Q: What does DFT (r2SCAN) give for the (0001) surface plane of Cu16PtTi20P24Te8 (P-3m1, #164) (remark: on (0001), next to Pt)?
A: The energy of H2O's fragments side by side in r2SCAN is 0.42 eV.